Simulation summary

Calculations on the etch step (*Ge)(*GeH)(*Si)SiH + HF(g) → (*GeH)(*Si)SiHF + *GeH (HF breaking the Si-Ge back bond) on H-terminated Si₀.₅Ge₀.₅(100)-(2×1) with one H per dimer atom (initial coordination shell of Si: H at 1.49 Å, Si at 2.36 Å, two Ge at 2.40 and 2.45 Å, rupture of the 2.40 Å bond, supercell area 1.22 nm²) with transition-state theory on RPBE//r²SCAN+rVV10 (remark: r2SCAN+rVV10 missed its lab check on barriers; one random arrangement of the alloy) yield a log₁₀[r(1 Torr, 25 °C)/s⁻¹] for reaction from the gas phase (r per free site) of -22.0, a log₁₀[r(1 Torr, 250 °C)/s⁻¹] for reaction from the gas phase (r per free site) of -11.2 and a log₁₀[r(1 Torr, 600 °C)/s⁻¹] for reaction from the gas phase (r per free site) of -5.3. With ωB97M-V//PBE0-D3(BJ), we obtain for the gas-phase reaction Pt(CH3)3Cp → Pt(CH3)Cp + C2H6 (remark: not checked against measurements; a ground state's spin is unsure) a reaction enthalpy Δ_rH at T = 298 K of 93.9 kJ/mol. Calculations on the gas-phase reaction cyclo[CH(SiI3)CHCHCHCH] → cyclo[C(SiI2)CHCHCHCH] + HI with optB88-vdW//PBE0-D3(BJ) (remark: the same calculation in ωB97M-V missed its lab check on main-group barriers; the saddle lies below the separated products) yield an Eyring activation enthalpy at 298 K (single step) of 229.1 kJ/mol. Calculations on La on Al's site in YAG (Y3Al5O12) [Ia-3d] (on the 16a site with 6 O neighbours at a mean 1.92 Å) with r2SCAN yield a d_NN(La–O) at q = +1 of 2.28 Å, a displacement of La from the lattice site in charge state +1 of 0.19 Å, a d_NN(La–O) at q = 0 of 2.31 Å and a displacement of La from the lattice site in charge state 0 of 0.00 Å.